Simulation summary

Q: What does r²SCAN+rVV10 give for substitutional Cu_Ni at the coincidence boundary between NiAl (110) and two graphene sheets (most compressed Ni site, substitutional, solute density 1 per 1.04 nm², matching ratio 9:20 surface cells, θ = 30°, graphene strain of 0.8% and -1.2%) (remark: not checked against measurements; an idealized interface, with no sites tried inside the graphene)?
A: The energy of the segregated solute minus that of the solute on a substitutional site in bulk NiAl is -0.07 eV.